Computed values

PBEsol+SOC run on FeCo2Rh (space group I-4m2) finished: density of states within about 0.2 eV of the Fermi level = 1.568 states/eV per atom, largest spin moment on one atom = 2.484 μB, largest orbital moment on one atom, in size = 0.075 μB
r2SCAN+D3(BJ) run on AuGaSeTe (space group P-6m2), on the lattice of InGaSeTe finished: density of states within about 0.2 eV of the Fermi level = 0.312 states/eV per atom
optB88-vdW run on NbWMoS6 (space group Cm) finished: density of states within about 0.2 eV of the Fermi level = 0.325 states/eV per atom
DFT (r2SCAN) run on Zr2Ge (space group P4/nmm) finished: density of states within about 0.2 eV of the Fermi level = 0.635 states/eV per atom, shear modulus (Hill average) = 60.90 GPa, Young's modulus (Hill average) = 156.3 GPa, elastic constant C11 = 162.8 GPa, elastic constant C12 = 105.8 GPa, elastic constant C13 = 70.64 GPa